H-transfer step from adsorbed CH2C(O)CHC(CH)O to the Ir(100) surface, CH2C(O)CHC(CH)O* → CHC(O)CHC(CH)O* + H* by rev-vdW-DF2 → transition-state C–H bond length for the bond being broken 1.48 Å, ν‡ (magnitude of the imaginary frequency, fixed slab) 748 1/cm, Q_ads^TS (Bader, net) -0.99 e, ZPE correction to the forward barrier -0.15 eV